1. cubic Rh3Ga (Pm-3m): HSE12s average DOS within approximately ±0.2 eV of the Fermi level 0.597 states/eV per atom, mean carrier speed at the Fermi energy 5.074 10⁵ m/s
2. tetragonal MgBeSnPbP4 (I-4): r²SCAN cell volume per atom 22.9 Å^3/atom
3. tetragonal Cu2ZnGeTe4 (I-42m), Sn substituting for Te, 1/16 substitution: HSE computed energy gap between occupied and unoccupied states 0.000 eV
4. Rh5Cu (P4/mmm): HSE average DOS within approximately ±0.2 eV of the Fermi level 0.879 states/eV per atom
5. rhombohedral CuSiAsS (11-20) surface (R3m), slab thickness = 3.8 Å: HSE EA 3.83 eV
6. tetragonal YZrSb (I4/mmm), Pb substituting for Sb, 1/10 substitution: r²SCAN average DOS within approximately ±0.4 eV of the Fermi level 0.927 states/eV per atom
7. rhombohedral Cd7S6Se (R3m), neutral interstitial H, 42 atoms per supercell: r²SCAN largest host-atom relaxation distance 0.744 Å
8. trigonal La9In3N2 (P-3m1), Pb substituting for In (site 2 of 2), 1/6 substitution: r²SCAN substitution energy E_sub -0.35 eV
9. Pt2NiCu3 (I41/amd), (001) surface, 22.0 Å film: HSE (remark: doubtful: it includes the strain energy of another functional's geometry) specific surface energy 1.72 J/m^2
10. rhombohedral TaWCo9Cu (R3m), Nb substituting for Ta, 1/4 substitution: r²SCAN+rVV10 (remark: doubtful: it includes the strain energy of another functional's geometry) substitution energy E_sub 0.25 eV
11. orthorhombic dicobalt silicide, Fe substituting for Si, x_Fe = 12.5%: HSE (remark: doubtful: the cell isn't fully relaxed) average DOS within approximately ±0.4 eV of the Fermi level 0.167 states/eV per atom, electron spin polarization in an energy window around E_F 34.96 %, total spin magnetic moment of the cell 26 μB, largest on-site spin moment 3.328 μB
12. AgNO3 (P21212), (001) surface, 20.4 Å film: HSE EA 3.67 eV
13. monoclinic MgSnZn2O4 (Cm): SG4 (remark: doubtful) directional harmonic mean hole mass ⟨1/m_h*⟩⁻¹ 2.128 m_0
14. Pt4AgZn5 (P4/mmm), (110) surface, 8.0 Å film: r²SCAN+SOC electron work function 4.68 eV
15. triclinic MgMnIn4Se5S3 (P1): GGA-PBEsol net magnetization 0.35 μB per atom
16. monoclinic Hf4Zr2MnZn5 (Cm): r²SCAN+rVV10 (remark: doubtful: it includes the strain energy of another functional's geometry) formation energy referenced to the Immm phases of Zr6MnZn5 and Hf6MnZn5 2.112 meV/atom
17. monoclinic SnZrBr6 (C2/m): rVV10 lowest zone-center optical phonon frequency (negative if imaginary) 30.34 1/cm
18. rhombohedral Hf3Ru4Al (R-3m): r²SCAN lattice parameter along the a axis 4.493 Å, c-axis length 21.95 Å
19. tetragonal Cs2V5O13 (I4mm), Cl substituting for O (site 4 of 4), 1/26 substitution: HSE ΔV/V (per-atom volumes) 8.153 %
20. rhombohedral Lu2PbCl2 (R-3m): rVV10 elastic stiffness coefficient c33 34.46 GPa, elastic stiffness coefficient c44 13.86 GPa, isotropic Poisson ratio (VRH) 0.287
21. hexagonal La2PdCuGe2 (P-6m2): SG4 average DOS within approximately ±0.4 eV of the Fermi level 0.649 states/eV per atom
22. rhombohedral ordered In0.5Al0.5Sb (R3m), Zn substituting for Al (site 2 of 2), 1/8 substitution: DFT-LDA (remark: doubtful: it includes the strain energy of another functional's geometry) substitution energy E_sub 0.54 eV
23. monoclinic InGaAlP3 (P21), neutral vacancy on the P sublattice (next to 1 Al, 2 Ga and 1 In), 24 atoms per supercell: r²SCAN (remark: doubtful: the moment doesn't fit the electron count, so bands are partly filled on this k-mesh) computed largest gap near E_F 0.642 eV, computed energy gap between occupied and unoccupied states 0.000 eV
24. SrZnSbF (P4/nmm): HSE computed largest gap near E_F 0.579 eV, computed energy gap between occupied and unoccupied states 0.579 eV
25. tetragonal Fe7Ir (I4/mmm): vdW-DF-cx average DOS within approximately ±0.4 eV of the Fermi level 0.878 states/eV per atom, electron spin polarization in an energy window around E_F 17.12 %, largest on-site spin moment 2.542 μB
26. AuCu4In (F-43m), neutral Au-on-In antisite, 24-atom cell, from the pure elements: optB86b-vdW (remark: doubtful: it includes the strain energy of another functional's geometry) defect formation enthalpy ΔH_f 0.25 eV
27. Ba2SnBi2 (P4/mbm), (100) surface, 12.6 Å film: r²SCAN+SOC (remark: doubtful: it includes the strain energy of another functional's geometry) specific surface energy 0.37 J/m^2
28. monoclinic SrHOI (C2/m), Br substituting for I, x_Br = 12.5%: HSE computed largest gap near E_F 4.845 eV, computed energy gap between occupied and unoccupied states 4.845 eV
29. RhAl8 (I4/mmm), (100) surface, 16.8 Å film: WC (remark: doubtful: it includes the strain energy of another functional's geometry) specific surface energy 1.21 J/m^2
30. monoclinic V2Pd5 (110) surface (C2/c), slab thickness = 8.7 Å: r²SCAN net magnetization 0.54 μB per atom
31. monoclinic Mn3Pt5 (P2/m), neutral vacancy on the Mn sublattice (next to 2 Mn and 10 Pt), 32-site supercell, μ_Mn at the Mn-rich limit: r²SCAN defect formation enthalpy ΔH_f 2.63 eV
32. ScZrGa4 (Imm2), (010) surface, 13.1 Å film: HSE12 average DOS within approximately ±0.2 eV of the Fermi level 0.363 states/eV per atom